Simulation summary

According to r²SCAN, cubic AgS [F-43m] has a current spin polarization (I_maj − I_min)/(I_maj + I_min) of 0.00 %, a smallest unscreened plasma frequency for any polarisation direction of 5.26 eV, an ωp (maximum over directions) of 5.26 eV, a ρλ of 9.5 10⁻¹⁶ Ω m², a ρλ along the best axis of 9.5 10⁻¹⁶ Ω m² and a resistivity–mean free path product along the least favorable axis of 9.5 10⁻¹⁶ Ω m².

At the r²SCAN level, hexagonal Au2SnSb [P6_3/mmc] shows a current spin polarization (I_maj − I_min)/(I_maj + I_min) of 0.00 %, a smallest unscreened plasma frequency for any polarisation direction of 6.23 eV, an ωp (maximum over directions) of 6.57 eV, a ρλ of 12.0 10⁻¹⁶ Ω m², a ρλ along the best axis of 11.6 10⁻¹⁶ Ω m² and a resistivity–mean free path product along the least favorable axis of 12.8 10⁻¹⁶ Ω m².

At the r²SCAN level, KSr3Ti2Ta2O12 [R-3m] shows a current spin polarization (I_maj − I_min)/(I_maj + I_min) of 0.00 %, a smallest unscreened plasma frequency for any polarisation direction of 0.65 eV, an ωp (maximum over directions) of 2.21 eV, a ρλ of 53.8 10⁻¹⁶ Ω m², a ρλ along the best axis of 38.0 10⁻¹⁶ Ω m² and a resistivity–mean free path product along the least favorable axis of 323.0 10⁻¹⁶ Ω m².

At the r2SCAN+rVV10 level, hexagonal Sc2AsTe [P6_3/mmc] shows a current spin polarization (I_maj − I_min)/(I_maj + I_min) of 0.00 %, a vF (rms) of 4.22 10⁵ m/s, a smallest unscreened plasma frequency for any polarisation direction of 1.12 eV, a ρλ of 19.6 10⁻¹⁶ Ω m², a ρλ along the best axis of 13.7 10⁻¹⁶ Ω m² and a resistivity–mean free path product along the least favorable axis of 140.2 10⁻¹⁶ Ω m².

According to r²SCAN, hexagonal Ta2CN [P-6m2] has a current spin polarization (I_maj − I_min)/(I_maj + I_min) of 0.00 %, a smallest unscreened plasma frequency for any polarisation direction of 2.54 eV, an ωp (maximum over directions) of 5.52 eV, a ρλ of 10.2 10⁻¹⁶ Ω m², a ρλ along the best axis of 7.6 10⁻¹⁶ Ω m² and a resistivity–mean free path product along the least favorable axis of 33.6 10⁻¹⁶ Ω m².

At the r2SCAN+rVV10 level, hexagonal TaAu2 [P6/mmm] shows a current spin polarization (I_maj − I_min)/(I_maj + I_min) of 0.00 %, a vF (rms) of 7.83 10⁵ m/s, a smallest unscreened plasma frequency for any polarisation direction of 3.27 eV, a ρλ of 16.1 10⁻¹⁶ Ω m², a ρλ along the best axis of 8.4 10⁻¹⁶ Ω m² and a resistivity–mean free path product along the least favorable axis of 29.8 10⁻¹⁶ Ω m².

According to r²SCAN, rhombohedral Cd2Sn2Sb3 [R-3m] has a current spin polarization (I_maj − I_min)/(I_maj + I_min) of 0.00 %, a smallest unscreened plasma frequency for any polarisation direction of 2.94 eV, an ωp (maximum over directions) of 3.99 eV, a ρλ of 24.8 10⁻¹⁶ Ω m², a ρλ along the best axis of 21.5 10⁻¹⁶ Ω m² and a resistivity–mean free path product along the least favorable axis of 35.8 10⁻¹⁶ Ω m².

According to r²SCAN, tetragonal LaCu2Ga8 [I4/mmm] has a current spin polarization (I_maj − I_min)/(I_maj + I_min) of 0.00 %, a smallest unscreened plasma frequency for any polarisation direction of 4.05 eV, an ωp (maximum over directions) of 5.48 eV, a ρλ of 17.3 10⁻¹⁶ Ω m², a ρλ along the best axis of 15.4 10⁻¹⁶ Ω m² and a resistivity–mean free path product along the least favorable axis of 23.4 10⁻¹⁶ Ω m².